First-principles data

Compound & Symmetry & Case & Theory & Remark & Result \\
\hline
monoclinic HfO2 & P21/c & Sn on Hf's site, neutral, 1e20 defects/cm³, averaged over directions & HSE06 (partly with r2SCAN force constants) + T-matrix and Boltzmann transport & the same calculation in r2SCAN missed its lab check; the host's anharmonic force constants fit less well than usual & lattice contribution to thermal conductivity at 300 K including boundary scattering with Lb = 20 nm 5.17 W/(m·K); lattice contribution to thermal conductivity at 300 K including boundary scattering with Lb = 100 nm 7.92 W/(m·K); lattice contribution to thermal conductivity at 300 K including boundary scattering with Lb = 1000 nm 10.9 W/(m·K) \\
hydroxylated α-Al2O3(0001) termination with 15.3 μ-OH/nm² & - & C atom (in C7H9Ru; bonded to 3 C and Ru) of the adsorbed product of the step O-H* + Ru(EtCp)2 → O-Ru(EtCp)* + EtCpH, coverage 0.73 per nm² & r2SCAN ΔSCF on r2SCAN+rVV10 geometries & its lab check passed, but had no case like this; the product may have lower forms & C 1s XPS peak position on a binding-energy scale zeroed at the adsorbate-free surface's vacuum level and calibrated with one measured line 288.86 eV \\